First-principles data

Compound & Symmetry & Case & Method & Remark & Result \\
\hline
In-Ga-Zn oxide (amorphous, 10:1:1 metal atomic ratio) & - & In atom (bonded to 6 O at 2.05 to 2.28 Å), quenched, defect-free, sample ID 2 & HSE06 on r2SCAN geometries & such values missed their lab check, which had only other elements; a learned potential made the glass & ¹¹⁵In nuclear quadrupole coupling constant (C_Q) -340 MHz \\
amorphous SiO2 with 4.1 F per nm² & - & etch step (*O)2SiF2 + HF(g) + HF(g) → (*O)SiF3 + *OH + HF(g) (HF breaking the Si-O back bond, with a second HF as the proton's relay), at the Si that starts bonded to F at 1.56, F at 1.58, O at 1.60 and O at 1.61 Å, whose 1.61 Å bond breaks, 1.45 nm² cell & rev-vdW-DF2//r2SCAN+rVV10 & r2SCAN+rVV10 missed its lab check on barriers; one patch of a glass that a learned potential made; one site of one small amorphous model; the surface is metastable, as it has a lower form & TS energy relative to isolated reactants -0.03 eV; transition-state energy relative to the adsorbed products 0.73 eV \\
the reaction Ir(cod)* → Ir(cyclo[CCH2CH2CHCHCH2CH2CH])* + H* on Ir(111) & - & cod: 1,5-cyclooctadiene & harmonic transition-state theory on optB88-vdW//rev-vdW-DF2 & the same calculation in rev-vdW-DF2 missed its lab check on barriers & log10 of the rate constant of the forward reaction in s⁻¹ at 200 °C 4.6; log10 of the rate constant of the forward reaction in s⁻¹ at 300 °C 5.8; log10 of the rate constant of the forward reaction in s⁻¹ at 400 °C 6.7; log10 of the reverse rate coefficient in s⁻¹ per surface site at 300 °C, for unit coverages of the reacting species 5.2 \\
Co grown pseudomorphically on Pd(110) & - & 2 atomic layers thick & r2SCAN+rVV10 & the slab's magnetism may be an artefact & work function (WF) 4.33 eV; minimum interatomic distance between the first monolayer and substrate Pd 2.59 Å; q$_{Bader}$ per atom (first layer) 0.20 e; size of the outermost atomic layer's Hirshfeld spin moment, per atom 2.09 μB; E$_{d}$ − E$_{F}$ of the surface layer -1.67 eV \\
monoclinic HfO2 & P21/c & interstitial Mo, net spin 1 μB at charge +3 and 2 μB at charge +2, in a metastable form at charge +3 & HSE06 & such values missed their lab check & lattice relaxation energy in charge state +3, starting from the relaxed structure of charge state +2 0.96 eV; Huang–Rhys factor S for relaxation in charge state +3 from the geometry of charge state +2 21; ħΩ (charge +3, +3/+2 configuration coordinate) 39 meV; lattice relaxation energy in charge state +2, starting from the relaxed structure of charge state +3 0.96 eV; Huang–Rhys factor S for relaxation in charge state +2 from the geometry of charge state +3 22; ħΩ (charge +2, +3/+2 configuration coordinate) 37 meV \\
gaseous AlH(NH2)2 & - & name: diamidohydridoaluminium & binary-encounter-Bethe (BEB) theory on Hartree-Fock orbitals with an ωB97M-V threshold & not checked against measurements & electron-impact TICS at 10 eV 0.0696 Å²; electron-impact TICS at 12 eV 0.430 Å²; electron-impact TICS at 15 eV 1.45 Å²; electron-impact TICS at 20 eV 3.34 Å²; electron-impact TICS at 30 eV 5.98 Å²; electron-impact TICS at 50 eV 8.06 Å² \\
gaseous PdCl2 & - & - & ωB97M(2)//PBE0-D3(BJ) & spin-orbit coupling is treated only roughly & ΔE(BS singlet − triplet) 17.8 kJ/mol \\
cubic platinum & Fm$\bar{3}$m, #225 & isolated [111] wire in vacuum, 0.58 nm in diameter,, longitudinal transport at 300 K, 12 atoms per period & RPBE on rescaled PBEsol geometries & not checked against measurements; its moments gain little, and may vanish with more k-points & ballistic quantum conductance at ΔE$_{F}$ = -0.2 eV 3.62 G₀; ballistic quantum conductance at ΔE$_{F}$ = -0.1 eV 4.50 G₀; ballistic quantum conductance at ΔE$_{F}$ = +0.1 eV 3.99 G₀; ballistic quantum conductance at ΔE$_{F}$ = +0.2 eV 4.04 G₀ \\
free-standing rutile (P42/mnm) TiO$_{2}$(110) slab with 4 cation layers & - & 4 adsorbed H$_{2}$O per face in a 2×1 cell (38 Å²) & LDA on r2SCAN+rVV10 geometries & the same calculation in r2SCAN+rVV10 missed its lab check & E$_{surf}$ (mean of both faces, relative to the crystal and free H2O at 0 K) -1.23 J/m^2; mean H$_{2}$O uptake energy per molecule, relative to the adsorbate-free film (negative if downhill) -1.192 eV \\
Ti(C$_{2}$H$_{4}$)(CH$_{3}$)Cl$_{2}$ adsorbate on γ-phase TiAl(110) with Al termination & - & - & optB88-vdW//rev-vdW-DF2 & the same calculation in rev-vdW-DF2 missed its lab check & formation energy taking Ti(s), CH$_{4}$(g), HCl(g) and H$_{2}$(g) as the reference states -2.17 eV \\
Si(111):H with one H per top Si & - & etch step (*Si)GeH(OH)2 + H2O(g) → *SiH + GeH(OH)3(g) (H2O breaking the last Ge-Si back bond), lateral cell area of 1.15 nm² & RPBE//r2SCAN+rVV10 & not checked against measurements & adsorption energy before reaction (negative if bound) -0.10 eV; reaction energy from the separated reactants to the separated products -0.14 eV; final-state energy before desorption, relative to the separated reactants 0.00 eV; desorption energy of the gaseous reaction product -0.14 eV \\
surface reaction cyclo[CH(SiI)CHCHCHCH]* → (C5H5)* + SiI* over the Co/Si-terminated (100) plane of CoSi & - & - & harmonic transition-state theory on optB88-vdW//rev-vdW-DF2 & the same calculation in rev-vdW-DF2 missed its lab check on barriers & log10 of the rate constant of the forward reaction in s⁻¹ at 200 °C 5.9; log10 of the rate constant of the forward reaction in s⁻¹ at 300 °C 7.4; log10 of the rate constant of the forward reaction in s⁻¹ at 400 °C 8.4; log10 of the reverse rate coefficient in s⁻¹ per surface site at 300 °C, for unit coverages of the reacting species 6.5 \\